We ran r2SCAN meta-GGA on Sr$_2$Be$_2$SnO$_6$ [#166] and found that its cell volume per atom is 12.2 Å3/atom.

When Ba2Au6GeSi [C2/m] is calculated with r2SCAN meta-GGA, the heat of formation is -0.53 eV atom⁻¹.

When FePt6Sn [P4/mmm] is calculated with r2SCAN meta-GGA, the shear modulus of elasticity is 74.1 GPa, the E-modulus is 201 GPa, the ν is 0.36, the D$_{calc}$ is 18 g/cm3, the incompressibility K is 233 GPa and the A^U is 0.19.

When Ba$_3$Zn$_4$Si$_2$ [#12] is calculated with r2SCAN meta-GGA, the cell volume per atom is 27.4 Å3/atom.

When Mg6Ag2In [Immm] is calculated with r2SCAN meta-GGA, the small-sphere absorption in water over the 400–700 nm range is 8.3 μm²/μm³ and the small-sphere absorption in water over the 700–1350 nm range is 1.9 μm²/μm³.

When CsErSnI$_6$ [#149] is calculated with r2SCAN+rVV10, the n(I 5p) per atom summed over filled states is 5.4 and the VBM-referenced center of mass of the occupied I 5p partial DOS is -1.79 eV.

We ran r2SCAN+rVV10 on C$_6$H$_5$CuOS [#19] and found that its hole effective mass along the a axis is 0.46 m_0, its m*$_h$,b is 2.2 m_0 and its effective mass of holes in the c direction is 24 m_0.

We ran r2SCAN+U on manganese(IV) carbonate (Mn(CO$_3$)$_2$) [#14] and found that its electron density-of-states effective mass is 2.5 m_0, its effective density of states in the conduction band at room temperature is 9.7e+19 cm^-3, its E(next same-spin CB) − E(lowest CB) is 0.08 eV, its energy distance to the bottom of the conduction band of opposite spin is 0.72 eV, its valence-band hole effective mass is 3.7 m_0 and its hole density-of-states effective mass is 4.1 m_0.

When Ni7PtAs2 [I4/mmm] is calculated with r2SCAN meta-GGA, the heat of formation is -0.12 eV atom⁻¹.

We ran r2SCAN+rVV10 on C10H5ClO3 [P-1] and found that its n(Cl 3p) per atom summed over filled states is 5.0 and its VBM-referenced center of mass of the occupied Cl 3p partial DOS is -3.34 eV.

When URhSi [#62] is calculated with r2SCAN meta-GGA, the B$_0$ is 128 GPa.

When SrLa2Pt [R3m] is calculated with r2SCAN meta-GGA, the total m$_s$ (with SOC) is 0.35 μB per formula unit.